Formula  Symmetry  System  Method  Electron effective mass [m_e]
C3H20N4O10  Fmm2  at a pressure of 4 GPa  r²SCAN+D3(BJ)  0.64